Computed values

Formula & Space group & Functional & Result & expt. \\
\hline
Bi$_{5}$Mo$_{2}$O$_{11}$Cl$_{5}$ & P$\bar{1}$ & r2SCAN+D4 & mass per unit volume 6.74 g/cm^3; formation energy with respect to competing phases 42 meV/atom & - \\
MnAl (manganese aluminum) & P$\bar{1}$ & r2SCAN & mass per unit volume 4.88 g/cm^3; formation energy with respect to competing phases 26 meV/atom; cohesive energy 3.71 eV atom⁻¹; DOS at the Fermi level 0.40 per eV per atom & MnAl (τ (L1_0), P4/mmm): density 5.2 g/cm³ \\